Within PBEsol, hexagonal Au₂Ag₇ [P6̄2m] is found to have a DOS within ~0.4 eV of EF of 0.279 states/eV per atom.
orthorhombic AgRh₃Pt₅ [Fmm2] was studied in HSE06, where its DOS within ~0.4 eV of EF equals 1.053 states/eV per atom.
Within vdW-DF-cx, tetragonal BaCo₂B₂ [I4/mmm] is found to have a DOS within ~0.4 eV of EF of 0.413 states/eV per atom.
PdPt3Ge2 [Pmc21] was studied in MS0, where its DOS within ~0.4 eV of EF equals 0.197 states/eV per atom.
Within r2SCAN, Al substituting for Zn in VZn3Ga3 [R-3m] (1 in 12) is found to have a DOS within ~0.4 eV of EF of 0.308 states/eV per atom.
Within LDA, Sn substituting for Ge in Sc3ZnAl3Ge2 [P31m] (1 in 6) is found to have a DOS within ~0.4 eV of EF of 0.487 states/eV per atom.
rhombohedral Sr₆Ga₅N [R3̄c] was studied in r2SCAN, where its DOS within ~0.4 eV of EF equals 0.405 states/eV per atom.
tetragonal SrNiGa₃ [I4mm] was studied in r2SCAN, where its DOS within ~0.4 eV of EF equals 0.479 states/eV per atom.
Neutral carbon at an interstitial site (Cᵢ) in trigonal Mg₃Y₃IrZn₂ [P31m] (27-atom simulation cell) was studied in r²SCAN-L, where its DOS within ~0.4 eV of EF equals 0.797 states/eV per atom.
Within HSE06, a lead-on-tungsten substitution (PbW) in D019 WIr₃ [P6₃/mmc] (on 1 of 6 sublattice sites) is found to have a DOS within ~0.4 eV of EF of 0.370 states/eV per atom.
Within HSE06, a neutral Al vacancy (site 8 of 9) in Pt4Cu2Al9 [P3m1] (45-atom cell) is found to have a DOS within ~0.4 eV of EF of 0.181 states/eV per atom.
Within AM05, Ti4IrAu [P4/mmm] is found to have a DOS within ~0.4 eV of EF of 0.633 states/eV per atom.
Within r²SCAN-L, a zirconium-on-scandium substitution (ZrSc) (12-fold site) in tetragonal Sc₅Pd₂Au [I4/mcm] (on 1 of 20 sublattice sites) is found to have a DOS within ~0.4 eV of EF of 1.158 states/eV per atom.
A neutral hafnium vacancy defect (VHf) in tetragonal HfNi₂Si₂ [P4/nmm] (40-atom simulation cell) was studied in r2SCAN, where its DOS within ~0.4 eV of EF equals 0.468 states/eV per atom.
Within PBEsol, Bi2Fe4SO8 [Pm] (close pair) (remark: not the ground state; doubtful: the moment doesn't fit the electron count, so bands are partly filled on this k-mesh) is found to have a DOS within ~0.4 eV of EF of 0.624 states/eV per atom, a spin polarization ratio near the Fermi energy of -54.12 %, a total magnetic moment per cell of 27.64 Bohr magnetons and a largest on-site spin moment of 3.642 Bohr magnetons.
A vanadium-on-titanium substitution (14-fold site) in trigonal Ti₁₀Sn₇ [P3̄1m] (on 1 of 20 sublattice sites) was studied in r2SCAN, where its DOS within ~0.4 eV of EF equals 0.793 states/eV per atom.
Within N12, a nickel-on-silver substitution (NiAg) (next to 6 Ag, 4 Au and 2 Pt) in orthorhombic PtAuAg₂ [Pmm2] (on 1 of 16 sublattice sites) is found to have a DOS within ~0.4 eV of EF of 0.486 states/eV per atom.
A neutral sulfur vacancy defect (VS) (site 1 of 3) in monoclinic MgHf₄S₈ [C2/m] (26-atom simulation cell) was studied in PBEsol, where its DOS within ~0.4 eV of EF equals 0.388 states/eV per atom.
Within HSE06, a selenium-on-sulfur substitution (SeS) (next to 5 Cd and 1 Sn) in tetragonal Cd₃SnS₄ [P4/mmm] (on 1 of 16 sublattice sites) is found to have a DOS within ~0.4 eV of EF of 0.062 states/eV per atom.
Within HISS, a copper-on-palladium substitution (CuPd) (11-fold site) in trigonal Pd₂P [P31m] (on 1 of 18 sublattice sites) is found to have a DOS within ~0.4 eV of EF of 0.332 states/eV per atom.
Within r2SCAN, a neutral Mg vacancy (next to 12 Cu, 1 Mg and 3 Y) in Mg3YCu8 [P1] (36-atom cell) is found to have a DOS within ~0.4 eV of EF of 0.450 states/eV per atom.
Within HSE06, a neutral Rh vacancy (site 3 of 4) in Ti2MoRh9 [P4/mmm] (48-atom cell) is found to have a DOS within ~0.4 eV of EF of 0.481 states/eV per atom.
Within HSE06+D3(BJ), a neutral tellurium-on-sulfur antisite defect (TeS) (next to 3 Hf) in trigonal HfSnS₂Te₂ [P3m1] (24-atom simulation cell) is found to have a DOS within ~0.4 eV of EF of 0.133 states/eV per atom.
A neutral Al-on-Fe antisite in FePd6Al [P4/mmm] (32-atom cell) was studied in PBEsol, where its DOS within ~0.4 eV of EF equals 0.782 states/eV per atom, its spin polarization ratio near the Fermi energy equals -6.59 %, its total magnetic moment per cell equals 12.66 Bohr magnetons and its largest on-site spin moment equals 3.307 Bohr magnetons.
Within LDA, neutral hydrogen at an interstitial site (Hᵢ) in monoclinic Y₆As₅Bi [C2/m] (36-atom simulation cell) is found to have a DOS within ~0.4 eV of EF of 0.155 states/eV per atom.
Within r2SCAN, Pt substituting for Cu in MgNi2Cu3 [C2/m] (1 in 18) is found to have a DOS within ~0.4 eV of EF of 0.620 states/eV per atom.
Within BLYP, La substituting for Sr in Sr2Ca6RhAg [Fm-3m] (1 in 8) is found to have a DOS within ~0.4 eV of EF of 0.784 states/eV per atom.
A copper-on-rhodium substitution (CuRh) in tetragonal Sr₃Rh₄Bi₄ [I4̄2m] (on 1 of 12 sublattice sites) was studied in BEEF-vdW, where its DOS within ~0.4 eV of EF equals 0.748 states/eV per atom, its spin polarization ratio near the Fermi energy equals 1.58 %, its total magnetic moment per cell equals 1.908 Bohr magnetons and its largest on-site spin moment equals 0.169 Bohr magnetons.
tetragonal ScNi₅Al₄ [P4/mmm] was studied in HSE06, where its DOS within ~0.4 eV of EF equals 0.350 states/eV per atom.
An indium-on-silicon substitution (InSi) (5-fold site) in orthorhombic Ca₂Zn₄GeSi₃ [C222] (on 1 of 9 sublattice sites) was studied in r²SCAN+D3(BJ), where its DOS within ~0.4 eV of EF equals 0.191 states/eV per atom.
Within r²SCAN+rVV10, an aluminum-on-cobalt substitution (AlCo) in rhombohedral CoAuSn₆ [R3̄] (on 1 of 4 sublattice sites) is found to have a DOS within ~0.4 eV of EF of 0.426 states/eV per atom.
Within rVV10, a nickel-on-iridium substitution (NiIr) in tetragonal TiIrCoAl [P4mm] (on 1 of 8 sublattice sites) is found to have a DOS within ~0.4 eV of EF of 0.747 states/eV per atom.